Crystal & Space group & System & Method & Second principal value P$_2$ of the elastic dipole tensor [eV] & max. elastic dipole eigenvalue P$_{max}$ [eV] \\
\hline
Cu & Fm-3m & F at a substitutional site (F$_\text{Cu}$), 108 atoms in the defect-free supercell & DFT-r2SCAN & 0.9 & 1 \\